First-principles data

## Y4Hf3O12 in P-1
r2SCAN meta-GGA results
lattice thermal conductivity along a at 300 K by the Boltzmann equation in r2SCAN: 6.15 W/(m K)
lattice thermal conductivity along b at 300 K by the Boltzmann equation in r2SCAN: 7.48 W/(m K)
lattice thermal conductivity along c at 300 K by the Boltzmann equation in r2SCAN: 5.41 W/(m K)
free path beyond which half of the heat is carried at 300 K by the Boltzmann equation in r2SCAN: 68.8 nm
mean lattice thermal conductivity with one isotope of each element at 300 K by the Boltzmann equation in r2SCAN: 6.43 W/(m K)
share of the heat-carrying phonons' scattering that is by four-phonon collisions at 300 K by the Boltzmann equation in r2SCAN: 3.2 %

## calcium metavanadate in C2/m
r2SCAN meta-GGA results
lattice thermal conductivity along a at 300 K by the Boltzmann equation in r2SCAN: 2.06 W/(m K)
lattice thermal conductivity along b at 300 K by the Boltzmann equation in r2SCAN: 6.88 W/(m K)
lattice thermal conductivity along c at 300 K by the Boltzmann equation in r2SCAN: 3.41 W/(m K)
free path beyond which half of the heat is carried at 300 K by the Boltzmann equation in r2SCAN: 6.7 nm
mean lattice thermal conductivity with one isotope of each element at 300 K by the Boltzmann equation in r2SCAN: 4.06 W/(m K)
share of the heat-carrying phonons' scattering that is by four-phonon collisions at 300 K by the Boltzmann equation in r2SCAN: 21.8 %

## PaOI$_2$ in R3m
r²SCAN+rVV10 results
remark: without scattering by spins
lattice thermal conductivity along a at 300 K by the Boltzmann equation in r2SCAN: 9.51 W/(m K)
lattice thermal conductivity along b at 300 K by the Boltzmann equation in r2SCAN: 9.51 W/(m K)
lattice thermal conductivity along c at 300 K by the Boltzmann equation in r2SCAN: 1.07 W/(m K)
mean lattice thermal conductivity with one isotope of each element at 300 K by the Boltzmann equation in r2SCAN: 6.70 W/(m K)
lattice thermal conductivity in its best direction at 300 K by the Boltzmann equation in r2SCAN: 9.51 W/(m K)

## Ca3AlN3 in P21/c
r2SCAN meta-GGA results
lattice thermal conductivity along a at 300 K by the Boltzmann equation in r2SCAN: 3.39 W/(m K)
lattice thermal conductivity along b at 300 K by the Boltzmann equation in r2SCAN: 3.20 W/(m K)
lattice thermal conductivity along c at 300 K by the Boltzmann equation in r2SCAN: 3.47 W/(m K)
free path beyond which half of the heat is carried at 300 K by the Boltzmann equation in r2SCAN: 23.3 nm
mean lattice thermal conductivity with one isotope of each element at 300 K by the Boltzmann equation in r2SCAN: 3.36 W/(m K)
share of the heat-carrying phonons' scattering that is by four-phonon collisions at 300 K by the Boltzmann equation in r2SCAN: 9.3 %

## aluminium antimonide in F$\bar{4}$3m
r2SCAN meta-GGA results
lattice thermal conductivity along a at 300 K by the Boltzmann equation in r2SCAN: 60.94 W/(m K)
lattice thermal conductivity along b at 300 K by the Boltzmann equation in r2SCAN: 60.94 W/(m K)
lattice thermal conductivity along c at 300 K by the Boltzmann equation in r2SCAN: 60.94 W/(m K)
free path beyond which half of the heat is carried at 300 K by the Boltzmann equation in r2SCAN: 341.7 nm
mean lattice thermal conductivity with one isotope of each element at 300 K by the Boltzmann equation in r2SCAN: 64.42 W/(m K)
share of the heat-carrying phonons' scattering that is by four-phonon collisions at 300 K by the Boltzmann equation in r2SCAN: 24.1 %
lab value: thermal conductivity = 0.56 W/(cm K), thermal conductivity = 60 W/(m K) (298 K, undoped)

## GaLa$_3$Se$_6$ in Cmc2$_1$
r²SCAN+rVV10 results
lattice thermal conductivity along a at 300 K by the Boltzmann equation in r2SCAN: 2.19 W/(m K)
lattice thermal conductivity along b at 300 K by the Boltzmann equation in r2SCAN: 1.86 W/(m K)
lattice thermal conductivity along c at 300 K by the Boltzmann equation in r2SCAN: 2.35 W/(m K)
free path beyond which half of the heat is carried at 300 K by the Boltzmann equation in r2SCAN: 53.8 nm
mean lattice thermal conductivity with one isotope of each element at 300 K by the Boltzmann equation in r2SCAN: 2.15 W/(m K)
share of the heat-carrying phonons' scattering that is by four-phonon collisions at 300 K by the Boltzmann equation in r2SCAN: 4.6 %

## θ-aluminum(III) oxide in C2/m
r2SCAN meta-GGA results
lattice thermal conductivity along a at 300 K by the Boltzmann equation in r2SCAN: 28.56 W/(m K)
lattice thermal conductivity along b at 300 K by the Boltzmann equation in r2SCAN: 50.67 W/(m K)
lattice thermal conductivity along c at 300 K by the Boltzmann equation in r2SCAN: 34.52 W/(m K)
free path beyond which half of the heat is carried at 300 K by the Boltzmann equation in r2SCAN: 52.4 nm
mean lattice thermal conductivity with one isotope of each element at 300 K by the Boltzmann equation in r2SCAN: 38.24 W/(m K)
share of the heat-carrying phonons' scattering that is by four-phonon collisions at 300 K by the Boltzmann equation in r2SCAN: 3.4 %
lab value: Al2O3 (corundum, R-3c): thermal conductivity = 0.3 W/(cm K) (in the basal plane, 298 K), thermal conductivity = 38.9 W/(m K) (along c, 298 K)

## MgCa$_2$As$_2$ in Cmc2$_1$
r²SCAN+rVV10 results
lattice thermal conductivity along a at 300 K by the Boltzmann equation in r2SCAN: 4.01 W/(m K)
lattice thermal conductivity along b at 300 K by the Boltzmann equation in r2SCAN: 2.60 W/(m K)
lattice thermal conductivity along c at 300 K by the Boltzmann equation in r2SCAN: 2.99 W/(m K)
free path beyond which half of the heat is carried at 300 K by the Boltzmann equation in r2SCAN: 25.0 nm
mean lattice thermal conductivity with one isotope of each element at 300 K by the Boltzmann equation in r2SCAN: 3.23 W/(m K)
share of the heat-carrying phonons' scattering that is by four-phonon collisions at 300 K by the Boltzmann equation in r2SCAN: 4.9 %